Simulation summary

## c-In2O3, defect pair of O-site C and an O vacancy (CO–VO)
PBE0 results
remark: C_O–v_O(+8) may not be converged; the host may rearrange around C_O–v_O(+8)
metastable transition level above valence band (+8/+7): 1.20 eV

## theta-Al2O3, O vacancy (VO)
PBE0 results
metastable transition level above valence band (+2/+1): 4.01 eV
metastable transition level above valence band (+1/0): 3.38 eV